First-principles data

- Sr2RuMnO6 [P4/mbm]: PBEsol+DMFT max. long-lived d moment (PM state) 2.953 Bohr magnetons, maximum equal-time d-shell moment 3.142 Bohr magnetons
- reidite (ZrSiO4) [I41/a], at 12 GPa: DFT (PBEsol) median optical excitation energy 9.574 eV
- FrCsMnF5 [Pmmm], on the lattice of FrRbMnF5: DFT (r2SCAN) net spin moment 0.00 μB/atom
- Mn6SiGeC2 [I-42m], +1% biaxial strain in the (001) plane: DFT (r2SCAN) atomic volume 11.7 Å³ per atom
- orthorhombic tridymite (SiO2) [C2221], +2% uniaxial strain along [100], other dimensions held: DFT (PBEsol) mean distance to the closest neighbouring atom 1.614 angstrom, shortest bond length from Si to its first coordination sphere 1.608 angstrom, distance from Si to its farthest first-shell neighbor 1.622 angstrom
- WCu5 [Amm2], -1.5% biaxial strain in the (100) plane: DFT (PBEsol) density of states N(E) averaged over approximately EF ± 0.2 eV 0.543 states/eV per atom, strain energy per atom 6.752 meV atom⁻¹, direction-averaged in-plane stress σip (positive for tension) -5.866 GPa
- CoPtPdSi3 [P4mm]: DFT-LDA density of states N(E) averaged over approximately EF ± 0.2 eV 0.509 states/eV per atom
- Hf3Cr2C4N [R3m]: rMS-RPBEl (remark: doubtful: the result may owe much to the strain of another method's geometry) density of states N(E) averaged over approximately EF ± 0.2 eV 0.415 states/eV per atom, spin polarization P close to the Fermi level 49.88 %, max. atomic spin moment ms 2.253 Bohr magnetons